Relaxed structures from a DFT study of Fe on In's site at the In core of the 30° Shockley partial in InP (F-43m)

They can include metastable forms and reference structures, such as a clean host or a free molecule. Learned potentials proposed many of the starting structures, and made any amorphous part.

The defect in the dipole's cell (FeIn287P288, charge +2, net moment 5 μB), relaxed in r2SCAN:
576
Lattice="22.3452 -20.4671 0.9988 21.172 20.4671 -0.9253 0 0 16.707" pbc="T T T"
P 13.006 9.784 -0.399
P 27.513 9.781 -0.251
In 15.43 10.636 -0.282
In 29.91 10.639 -0.343
P 15.457 13.205 -0.272
P 17.896 6.389 -0.221
P 25.144 6.374 -0.182
In 20.313 7.228 -0.183
In 27.543 7.23 -0.239
P 20.284 9.784 -0.207
In 22.697 10.629 -0.2
P 22.698 13.185 -0.169
In 17.885 14.045 -0.188
In 25.104 14.035 -0.201
P 22.812 2.966 -0.092
In 17.97 3.836 -0.145
In 25.21 3.821 -0.111
P 17.952 16.608 -0.111
P 25.127 16.59 -0.123
In 20.381 17.472 -0.077
In 15.864 0.442 0.042
In 22.954 0.415 0.043
P 13.525 -0.48 0.143
P 18.3 -3.829 0.21
In 20.707 -2.982 0.179
In 13.551 -3.034 0.294
In 27.994 -2.998 0.263
P 30.524 -7.24 0.405
P 32.965 -3.758 0.4
In 11.177 -6.565 0.481
In 32.941 -6.348 0.5
P 11.228 -4.051 0.493
P 8.74 -7.288 0.617
In 6.346 -3.01 0.734
In 35.406 -2.963 0.823
P 6.387 -0.447 0.867
In 4.053 0.466 0.982
P 42.908 -0.432 1.065
In 40.507 0.431 1.102
P 35.634 -0.41 1.206
P 4.405 2.999 1.237
In 6.859 3.827 1.303
P 6.92 6.384 1.422
In 35.954 3.916 1.489
P 35.975 6.455 1.546
P 9.973 -0.638 1.631
In 9.359 7.195 1.622
P 11.893 2.919 1.72
P 33.539 3.156 1.725
In 31.143 7.291 1.708
P 31.134 9.831 1.731
In 11.793 10.655 1.672
P 14.245 6.38 1.77
P 28.761 6.394 1.844
P 16.651 9.79 1.818
In 26.309 10.63 1.845
In 14.304 3.823 1.851
In 28.808 3.843 1.914
P 21.526 6.377 1.914
In 16.668 7.229 1.854
In 23.935 7.225 1.907
P 23.904 9.78 1.887
In 19.072 10.633 1.878
P 19.087 13.194 1.903
P 26.304 13.184 1.874
In 21.504 14.045 1.926
P 19.187 2.976 1.966
P 26.425 2.968 1.983
In 21.598 3.823 1.987
P 21.559 16.604 2.008
In 23.974 17.468 1.989
P 31.296 -0.457 2.115
P 24.182 -0.444 2.138
In 12.244 0.408 2.145
In 19.358 0.428 2.148
In 26.572 0.418 2.12
In 33.532 0.673 2.118
In 21.934 -16.619 2.23
P 16.957 -0.425 2.192
P 19.519 -17.483 2.267
P 22.003 -14.062 2.325
In 24.422 -13.213 2.337
In 21.997 -6.391 2.345
P 21.931 -3.836 2.273
In 17.106 -2.978 2.303
In 24.342 -2.996 2.287
In 17.211 -13.177 2.385
P 24.444 -10.653 2.372
P 17.205 -10.629 2.42
In 19.615 -9.786 2.372
In 26.865 -9.814 2.422
P 26.856 -7.252 2.395
P 19.586 -7.233 2.359
In 14.755 -6.398 2.446
P 14.712 -3.844 2.409
P 29.236 -3.845 2.382
In 31.658 -2.992 2.438
In 29.276 -6.41 2.474
In 9.962 -3.103 2.475
P 31.725 -10.695 2.569
In 12.375 -9.808 2.562
P 12.358 -7.263 2.606
P 34.161 -7.232 2.611
In 7.534 -6.439 2.714
In 36.596 -6.416 2.814
P 7.558 -3.888 2.773
In 7.817 0.426 2.8
P 36.657 -3.848 2.888
In 39.105 -3.016 2.99
P 2.953 -0.438 3.084
In 0.563 0.436 3.126
P 39.356 -0.462 3.2
In 36.997 0.42 3.257
P 8.133 2.925 3.376
P 37.113 2.982 3.54
In 10.592 3.718 3.748
P 10.583 6.303 3.733
In 34.779 7.287 3.652
In 32.343 4.008 3.819
P 32.351 6.523 3.802
In 13 7.204 3.841
P 13.005 9.779 3.779
In 29.926 10.657 3.834
In 27.552 7.243 3.935
P 27.525 9.795 3.925
In 15.43 10.627 3.9
P 15.456 13.194 3.914
P 15.529 2.97 3.977
P 30.019 2.985 4
In 17.954 3.819 4.037
P 17.887 6.377 3.957
P 25.153 6.38 3.995
In 20.306 7.225 3.995
P 20.284 9.784 3.969
In 22.698 10.635 3.977
P 22.711 13.195 4.006
In 17.882 14.034 3.997
In 25.121 14.053 3.975
P 22.82 2.97 4.085
In 25.216 3.826 4.066
P 17.943 16.596 4.084
P 25.184 16.614 4.052
In 20.367 17.46 4.108
P 27.741 -0.459 4.245
P 20.595 -0.435 4.226
In 15.667 0.426 4.243
In 22.988 0.42 4.222
In 30.101 0.426 4.202
P 23.124 -17.476 4.316
In 25.549 -16.616 4.33
In 18.341 -16.61 4.37
P 25.625 -14.06 4.429
In 20.807 -13.2 4.42
P 23.209 -7.242 4.441
P 18.323 -3.836 4.385
P 25.566 -3.849 4.395
In 20.724 -2.987 4.357
In 27.981 -3.008 4.444
P 13.226 -0.434 4.371
P 18.394 -14.054 4.46
In 28.052 -13.218 4.501
P 28.087 -10.655 4.522
P 20.815 -10.644 4.459
In 16.007 -9.788 4.52
In 23.231 -9.799 4.457
P 15.978 -7.241 4.517
In 18.382 -6.389 4.45
In 25.627 -6.408 4.472
In 13.478 -2.984 4.476
P 13.605 -10.645 4.616
In 30.515 -9.815 4.637
P 30.527 -7.238 4.58
P 32.982 -3.76 4.572
In 11.114 -6.354 4.668
In 32.948 -6.354 4.674
P 11.059 -3.765 4.686
P 8.735 -7.26 4.795
In 6.431 -3.003 4.902
In 35.442 -3.008 4.978
P 6.723 -0.442 4.992
In 4.275 0.425 5.125
P 42.878 -0.447 5.268
In 40.503 0.436 5.325
In 33.552 0.671 5.303
P 35.791 -0.466 5.351
P 4.439 2.978 5.403
In 6.881 3.81 5.46
In 35.975 3.926 5.641
P 6.93 6.373 5.585
P 35.983 6.461 5.726
In 9.362 7.195 5.791
In 11.793 10.655 5.848
P 11.842 2.884 5.928
P 33.573 3.131 5.862
In 31.139 7.303 5.912
P 31.133 9.84 5.917
In 14.275 3.792 6.04
P 14.23 6.357 5.952
P 28.759 6.399 6.023
In 16.656 7.215 6.032
P 16.647 9.779 5.998
In 26.307 10.625 6.021
P 19.193 2.977 6.139
In 28.802 3.848 6.073
P 21.527 6.378 6.088
In 23.935 7.224 6.081
P 23.901 9.778 6.062
In 19.069 10.626 6.055
P 19.09 13.187 6.083
P 26.297 13.177 6.056
In 21.507 14.043 6.1
P 26.423 2.968 6.164
In 21.602 3.824 6.162
P 21.567 16.603 6.181
In 23.98 17.476 6.15
P 16.977 -0.434 6.291
P 24.175 -0.444 6.338
P 31.455 -0.401 6.269
In 19.372 0.428 6.287
In 26.563 0.418 6.329
P 19.518 -17.477 6.449
In 21.933 -16.611 6.412
P 22.002 -14.055 6.504
In 24.419 -13.2 6.515
P 24.446 -10.643 6.549
P 19.585 -7.231 6.544
In 21.997 -6.391 6.527
P 14.713 -3.853 6.535
P 21.932 -3.836 6.46
In 17.106 -2.985 6.46
In 24.343 -2.997 6.47
In 17.22 -13.174 6.561
P 17.207 -10.626 6.605
In 19.618 -9.785 6.553
In 26.869 -9.805 6.602
P 26.864 -7.242 6.571
In 14.761 -6.405 6.603
In 29.287 -6.399 6.649
P 29.257 -3.829 6.553
In 31.676 -2.953 6.598
In 12.106 0.401 6.566
P 31.726 -10.695 6.743
In 12.377 -9.813 6.696
P 12.362 -7.27 6.695
P 34.161 -7.232 6.789
In 7.528 -6.454 6.905
In 9.926 -3.102 6.915
In 36.595 -6.42 6.999
P 7.527 -3.908 6.994
P 36.651 -3.85 7.081
In 39.094 -3.007 7.177
P 2.989 -0.429 7.183
In 7.675 0.442 7.226
In 0.595 0.437 7.265
P 39.301 -0.446 7.404
In 36.939 0.481 7.47
P 8.088 2.961 7.577
P 9.93 -0.629 7.739
P 37.108 3.019 7.72
In 34.774 7.304 7.827
In 10.56 3.738 7.944
P 10.574 6.317 7.912
In 32.355 3.924 7.971
P 32.369 6.462 7.974
In 12.996 7.208 8.018
P 13.005 9.783 7.956
In 29.911 10.638 8.021
P 17.895 6.389 8.133
In 27.542 7.231 8.116
P 20.283 9.784 8.148
P 27.513 9.781 8.104
In 15.431 10.629 8.078
P 15.459 13.198 8.097
P 15.558 2.975 8.15
P 30.009 3.003 8.173
In 17.969 3.837 8.209
In 25.211 3.822 8.245
P 25.144 6.375 8.173
In 20.312 7.228 8.171
In 22.696 10.629 8.154
P 22.697 13.185 8.186
In 17.887 14.04 8.173
In 25.103 14.035 8.153
P 25.127 16.59 8.232
In 30.192 0.466 8.334
P 22.814 2.967 8.264
P 17.954 16.604 8.259
In 20.383 17.469 8.284
P 20.553 -0.429 8.412
P 27.822 -0.446 8.411
In 15.863 0.442 8.396
In 22.959 0.416 8.411
P 23.135 -17.476 8.488
In 25.561 -16.617 8.492
In 20.708 -2.981 8.535
P 13.524 -0.48 8.497
In 18.351 -16.603 8.554
P 25.63 -14.06 8.596
P 18.398 -14.05 8.639
In 20.81 -13.197 8.601
P 20.822 -10.642 8.637
In 23.236 -9.796 8.637
P 23.219 -7.238 8.618
In 18.369 -6.383 8.629
In 25.636 -6.399 8.649
P 18.301 -3.827 8.564
P 25.583 -3.84 8.571
In 13.55 -3.034 8.648
In 28.001 -3 8.617
In 28.06 -13.229 8.669
P 28.089 -10.662 8.696
In 15.992 -9.782 8.698
P 15.959 -7.23 8.698
P 32.966 -3.761 8.745
P 13.579 -10.616 8.793
In 30.515 -9.818 8.813
P 30.524 -7.24 8.758
In 11.177 -6.564 8.835
P 11.227 -4.05 8.846
In 32.943 -6.356 8.851
P 8.74 -7.289 8.975
In 6.345 -3.01 9.088
In 35.416 -3.009 9.163
P 6.387 -0.447 9.223
In 4.053 0.466 9.34
P 42.923 -0.436 9.436
P 35.707 -0.447 9.528
In 40.53 0.433 9.496
P 4.405 3 9.592
In 6.859 3.828 9.657
In 35.986 3.931 9.839
P 6.92 6.384 9.776
P 35.98 6.464 9.898
P 9.972 -0.638 9.983
In 9.359 7.195 9.976
In 11.792 10.657 10.026
In 33.564 0.667 10.121
P 11.893 2.919 10.074
P 33.569 3.155 10.078
P 14.244 6.381 10.124
In 31.152 7.276 10.08
P 31.138 9.819 10.091
In 14.303 3.823 10.204
P 28.764 6.396 10.199
In 16.667 7.229 10.21
P 16.651 9.79 10.178
P 23.903 9.78 10.241
In 19.072 10.633 10.234
In 26.309 10.63 10.199
P 26.304 13.184 10.228
P 19.187 2.977 10.319
P 26.428 2.966 10.338
In 21.597 3.824 10.341
In 28.806 3.848 10.269
P 21.525 6.378 10.268
In 23.933 7.226 10.261
P 19.088 13.193 10.264
In 21.505 14.044 10.282
In 23.974 17.468 10.345
P 21.56 16.603 10.368
P 16.955 -0.425 10.546
P 24.211 -0.438 10.499
P 31.374 -0.441 10.487
In 12.243 0.408 10.499
In 19.356 0.428 10.503
In 26.612 0.417 10.495
P 19.524 -17.479 10.63
In 21.941 -16.616 10.589
P 21.938 -3.832 10.627
In 24.35 -2.991 10.643
P 22.006 -14.059 10.681
In 17.22 -13.172 10.738
In 24.425 -13.209 10.691
P 24.447 -10.65 10.727
In 19.619 -9.783 10.726
P 19.589 -7.23 10.713
P 26.861 -7.245 10.749
In 22.001 -6.387 10.699
P 29.249 -3.834 10.736
In 17.106 -2.978 10.657
P 17.208 -10.625 10.773
In 26.868 -9.809 10.776
In 14.755 -6.4 10.8
In 29.282 -6.403 10.828
P 14.712 -3.845 10.762
In 9.962 -3.103 10.829
In 31.678 -2.998 10.799
P 31.725 -10.694 10.923
In 12.376 -9.811 10.916
P 12.358 -7.266 10.96
P 34.157 -7.229 10.968
In 7.534 -6.438 11.07
P 7.559 -3.888 11.127
In 36.589 -6.409 11.177
In 7.819 0.427 11.153
P 36.64 -3.837 11.261
In 39.089 -3.01 11.349
P 2.955 -0.439 11.444
In 0.566 0.436 11.496
P 39.302 -0.45 11.564
In 36.944 0.461 11.66
P 8.134 2.926 11.729
P 37.109 3.011 11.91
In 34.778 7.28 12.009
In 10.593 3.719 12.102
P 10.584 6.304 12.086
P 13.004 9.782 12.134
In 32.355 3.934 12.216
P 32.366 6.465 12.159
In 13 7.206 12.194
In 29.927 10.654 12.188
P 15.528 2.97 12.33
P 17.887 6.376 12.311
P 25.153 6.38 12.347
In 20.305 7.224 12.349
In 27.551 7.243 12.291
P 20.285 9.782 12.323
P 27.525 9.795 12.278
In 15.428 10.634 12.256
In 22.698 10.634 12.331
P 15.451 13.203 12.274
In 25.122 14.052 12.329
P 22.821 2.97 12.436
P 30.011 2.991 12.356
In 17.954 3.819 12.39
In 25.217 3.827 12.418
P 22.712 13.194 12.36
In 17.879 14.042 12.352
P 17.934 16.604 12.441
P 25.187 16.613 12.406
In 20.36 17.462 12.463
P 20.598 -0.435 12.577
P 27.833 -0.439 12.605
In 15.665 0.425 12.596
In 22.992 0.42 12.571
In 30.221 0.454 12.615
P 23.125 -17.476 12.676
In 18.347 -16.603 12.733
In 25.55 -16.615 12.686
P 18.324 -3.837 12.738
P 25.582 -3.838 12.748
In 20.725 -2.987 12.71
P 13.225 -0.435 12.724
P 25.625 -14.059 12.784
P 18.395 -14.048 12.817
In 20.808 -13.196 12.776
P 20.818 -10.639 12.813
In 23.234 -9.794 12.811
P 23.216 -7.236 12.794
In 18.381 -6.39 12.804
In 25.635 -6.398 12.826
In 13.477 -2.985 12.829
In 27.999 -2.993 12.802
In 28.052 -13.217 12.856
P 28.087 -10.654 12.876
In 16.005 -9.792 12.874
P 15.978 -7.244 12.87
P 30.524 -7.237 12.935
P 32.969 -3.763 12.939
P 13.603 -10.652 12.969
In 30.514 -9.814 12.992
In 11.114 -6.356 13.022
In 32.942 -6.35 13.033
P 11.059 -3.767 13.039
P 8.735 -7.262 13.148
In 6.432 -3.001 13.256
In 35.408 -2.938 13.334
P 6.727 -0.441 13.346
In 4.281 0.425 13.48
P 35.538 -0.366 13.635
P 42.85 -0.443 13.624
In 40.465 0.433 13.69
P 4.442 2.979 13.757
In 6.883 3.811 13.814
P 6.931 6.374 13.939
In 35.936 3.919 14.018
Fe 33.545 0.701 14.138
P 35.972 6.456 14.086
In 9.363 7.197 14.144
P 33.569 3.009 14.236
In 11.794 10.66 14.203
P 11.843 2.885 14.281
P 14.231 6.358 14.305
In 31.149 7.286 14.258
P 16.648 9.779 14.35
P 31.136 9.826 14.265
In 14.275 3.792 14.393
In 28.798 3.851 14.438
P 21.527 6.377 14.441
P 28.761 6.4 14.374
In 16.657 7.216 14.386
In 23.935 7.224 14.434
P 23.902 9.778 14.416
In 19.069 10.627 14.408
In 26.307 10.625 14.374
P 19.091 13.188 14.433
P 26.298 13.176 14.409
P 19.193 2.976 14.491
P 26.42 2.965 14.514
In 21.602 3.823 14.513
In 21.507 14.043 14.453
P 21.567 16.603 14.531
In 23.98 17.476 14.502
P 16.975 -0.435 14.643
In 19.37 0.427 14.635
P 24.185 -0.443 14.681
P 31.549 -0.362 14.681
In 26.578 0.414 14.663
P 19.513 -17.48 14.811
In 21.928 -16.612 14.77
P 21.934 -3.836 14.812
In 17.105 -2.986 14.813
In 24.345 -2.996 14.821
P 22 -14.055 14.859
In 17.211 -13.18 14.919
In 24.417 -13.199 14.87
P 24.446 -10.642 14.903
In 19.614 -9.787 14.907
P 19.585 -7.233 14.897
P 26.867 -7.238 14.926
In 21.997 -6.392 14.879
P 14.712 -3.854 14.888
P 29.263 -3.82 14.912
In 12.106 0.401 14.92
P 17.203 -10.631 14.959
In 26.869 -9.802 14.956
P 12.361 -7.273 15.048
In 14.76 -6.407 14.956
In 29.29 -6.391 15.005
In 31.679 -2.923 14.968
P 31.727 -10.693 15.097
In 12.376 -9.817 15.05
P 34.158 -7.228 15.145
In 7.527 -6.453 15.257
In 36.583 -6.386 15.347
P 7.528 -3.907 15.347
In 9.927 -3.102 15.268
P 36.624 -3.811 15.429
In 39.073 -2.986 15.527
P 2.986 -0.428 15.532
In 0.591 0.436 15.61
In 7.678 0.443 15.579
P 39.2 -0.423 15.744
In 36.789 0.471 15.778
P 8.09 2.961 15.931
P 9.931 -0.629 16.094
P 37.085 3.006 16.081
In 34.764 7.301 16.187
In 10.561 3.739 16.298
In 32.362 3.901 16.307
P 10.575 6.318 16.265
P 32.364 6.448 16.325
In 12.997 7.209 16.371
P 15.558 2.975 16.503
P 30.005 2.998 16.526
In 30.174 0.456 16.668
P 23.136 -17.477 16.84
In 25.561 -16.617 16.844
P 20.55 -0.43 16.759
P 27.8 -0.447 16.76
In 18.325 -16.611 16.908
P 25.63 -14.06 16.949
P 25.578 -3.843 16.924
P 18.39 -14.056 16.994
In 20.802 -13.201 16.954
In 28.06 -13.229 17.022
P 28.089 -10.662 17.049
P 20.818 -10.645 16.99
In 23.233 -9.799 16.99
P 23.216 -7.241 16.971
In 18.367 -6.384 16.982
In 25.633 -6.402 17.002
P 13.576 -10.618 17.149
In 15.989 -9.784 17.052
P 15.958 -7.231 17.051
In 30.515 -9.818 17.166
